1. a-GeSe2, one CH4 molecule, at one cell's bottleneck, centred 2.5 Å from the nearest atom of the undisturbed glass, closest contact H to Se 2.51 Å: transition-state theory on r2SCAN+rVV10 (remark: not checked against measurements; a learned potential made the glass; uncertain by an order of magnitude or more; a real film may be far more permeable) log10 of the permeability in mol/(m s Pa) (that cell's, dilute gas, 25 °C) -31.2, log10 of the permeability in mol/(m s Pa) (that cell's, dilute gas, 200 °C) -25.2, log10 of the permeability in mol/(m s Pa) (that cell's, dilute gas, 400 °C) -22.1
2. amorphous TiSi2O6, one NH3 molecule: transition-state theory on PBE0-D3(BJ) on r2SCAN+rVV10 geometries (remark: not checked against measurements; a learned potential made the glass; uncertain by an order of magnitude or more; a real film may be far more permeable; in some cells one of the path's saddles is unconfirmed, so the barrier may be too low, or a lower path may be missing, or counted from a lower form of the glass) log10 of the permeability in mol/(m s Pa) (dilute gas, 200 °C, median over 5 cells) -20.6, log10 of the permeability in mol/(m s Pa) (dilute gas, 400 °C, median over 5 cells) -19.1, log10 of the permeability in mol/(m s Pa) (dilute gas, 900 °C, median over 5 cells) -17.6
3. a-HfAl2O5, one Ar atom: transition-state theory on r2SCAN on r2SCAN+rVV10 geometries (remark: not checked against measurements; a learned potential made the glass; uncertain by an order of magnitude or more; a real film may be far more permeable; in some cells the top is approximate, as no saddle converged, or one of the path's saddles is unconfirmed, so the barrier may be too low, or a lower path may be missing) log10 of the permeability in mol/(m s Pa) (dilute gas, 25 °C, median over 5 cells) -108.5, log10 of the permeability in mol/(m s Pa) (dilute gas, 200 °C, median over 5 cells) -73.7, log10 of the permeability in mol/(m s Pa) (dilute gas, 400 °C, median over 5 cells) -56.1
4. OSG (SiCOH) with one methyl group per three Si atoms (modeled as Si30C10O55H30), one HCl molecule, at one cell's bottleneck, centred 1.07 Å from the nearest atom of the undisturbed glass, closest contact H to O 1.76 Å: transition-state theory on r2SCAN+rVV10 (remark: not checked against measurements; the glass is a bond-switching model; one of the path's saddles is unconfirmed, so the barrier may be too low; the top is approximate, as no saddle converged; uncertain by an order of magnitude or more; a real film may be far more permeable) log10 of the permeability in mol/(m s Pa) (that cell's, dilute gas, 200 °C) -18.2, log10 of the permeability in mol/(m s Pa) (that cell's, dilute gas, 400 °C) -17.2
5. amorphous LaAlO3, one Ar atom: transition-state theory on PBE0-D3(BJ) on r2SCAN+rVV10 geometries (remark: not checked against measurements; a learned potential made the glass; uncertain by an order of magnitude or more; a real film may be far more permeable; in some cells one of the path's saddles is unconfirmed, so the barrier may be too low) log10 of the permeability in mol/(m s Pa) (dilute gas, 25 °C, median over 5 cells) -71.9, log10 of the permeability in mol/(m s Pa) (dilute gas, 200 °C, median over 5 cells) -50.7, log10 of the permeability in mol/(m s Pa) (dilute gas, 400 °C, median over 5 cells) -39.9
6. a-GeS2, one Xe atom, at one cell's bottleneck, in a ring of 12 Ge and 12 S atoms, centred 2.73 Å from the nearest atom of the undisturbed glass, closest contact Xe to S 3.35 Å: transition-state theory on r2SCAN+rVV10 (remark: not checked against measurements; a learned potential made the glass; the top is approximate, as no saddle converged; uncertain by an order of magnitude or more; a real film may be far more permeable) log10 of the permeability in mol/(m s Pa) (that cell's, dilute gas, 25 °C) -22.9, log10 of the permeability in mol/(m s Pa) (that cell's, dilute gas, 200 °C) -19.6, log10 of the permeability in mol/(m s Pa) (that cell's, dilute gas, 400 °C) -17.8
7. a-SnO2, one Kr atom, at one cell's bottleneck, in a ring of 5 Sn and 5 O atoms, centred 1.56 Å from the nearest atom of the undisturbed glass, closest contact Kr to O 2.45 Å: transition-state theory on r2SCAN+rVV10 (remark: not checked against measurements; a learned potential made the glass; bonds of the glass change; a lower path may be missing; uncertain by an order of magnitude or more; a real film may be far more permeable) log10 of the permeability in mol/(m s Pa) (that cell's, dilute gas, 25 °C) -116.0, log10 of the permeability in mol/(m s Pa) (that cell's, dilute gas, 200 °C) -78.5, log10 of the permeability in mol/(m s Pa) (that cell's, dilute gas, 400 °C) -59.6